Simulation summary

Crystal  Space group  System  experiment  Method  Result
CrPd2  No. 71  -  -  DFT-r2SCAN  ΔH_f -0.16 eV per atom
Sr2EuMgSi2O8  No. 13  temperature: 300  -  DFT-r2SCAN  r2SCAN BTE 4ph share of heat-carrying phonon scattering at room temperature 19.3 %; phonon mean free path at which the normalized cumulative κ_L reaches 0.5 (BTE with r2SCAN, T = 300 K) 2.1 nm
CsRb2VTe4  No. 36  -  -  r2SCAN+rVV10  aa component of the lattice thermal conductivity tensor at room temperature (BTE with r2SCAN force constants) 0.30 W/mK; lattice contribution to the thermal conductivity along b at room temperature (Boltzmann transport, r2SCAN meta-GGA) 0.31 W/mK; lattice thermal conductivity along [001] at room temperature obtained by solving the BTE with r2SCAN force constants 0.39 W/mK; phonon mean free path at which the normalized cumulative κ_L reaches 0.5 (BTE with r2SCAN, T = 300 K) 8.5 nm; mean κ_lat at room temperature with no phonon–isotope scattering (r2SCAN phonon BTE) 0.34 W/mK; r2SCAN BTE 4ph share of heat-carrying phonon scattering at room temperature 11.0 %
CsPrS2  No. 166  -  -  PBEsol, with HSE06's band energies  μ_h ⊥ c (tetragonal, trigonal or hexagonal) 14 cm2/V·s; electron mobility along the c axis of a tetragonal, trigonal or hexagonal crystal 34 cm2/V·s; μ_amb 18 cm2/V·s
KNaHF  No. 160  -  -  DFT-HSE06  calculated energy gap 4.64 eV
Sc5Pt2Au3PbSn2Bi2  No. 44  temperature: 300, bands: hse06, carriers: holes, doping: 19  -  perturbation theory (r2SCAN)  AMSET input high-frequency relative permittivity 22.9
orthorhombic GeSe  -  -  -  DFT-HSE06  n-type Fermi surface complexity factor N_v*K* from HSE06 6.5; HSE06 conduction-band effective mass in the light-mass direction 0.17 mₑ; maximum eigenvalue of the electron effective mass tensor at the HSE06 level 0.73 mₑ; minimum vertical separation between the two lowest conduction bands near the CBM (HSE06) 0.02 eV; assured HSE06 conduction-band complexity factor 3.7; assured conduction-band density of states effective mass at the HSE06 level 0.63 mₑ
ScZrRu2  No. 225  -  -  DFT-r2SCAN  ρ_calc 8.39 g/cm³; energy relative to the most stable decomposition products -10 meV per atom; atomisation energy per atom 6.28 eV per atom; density of states at the Fermi level 0.39 per eV per atom
CaY2S3  No. 12  -  -  DFT-r2SCAN  ΔH_f -2.32 eV per atom
Li3Ag3PbBr8  R3m  -  -  r2SCAN+rVV10  incompressibility 32 GPa
GaAl4P5  Cm  -  -  DFT-HSE06  ΔH_f -0.69 eV per atom
P2S3  No. 14  -  P2S3 (phase not stated): formation enthalpy -19.2 kcal/mol (298 K)  r2SCAN+rVV10  ΔH_f -0.19 eV per atom
WSeS  No. 164  -  -  r2SCAN+D4  volume 19.8 Å3/atom
Al2TeS4  No. 87  -  -  DFT-r2SCAN  total magnetic moment per atom 0.00 μB per atom
La4Al4Ge6Si12O13  No. 71  -  -  DFT-r2SCAN  ΔH_f -1.91 eV per atom
Y2NiRh  Fm-3m  (111) surface, no spin  -  DFT-r2SCAN  surface energy γ 1.31 J m⁻²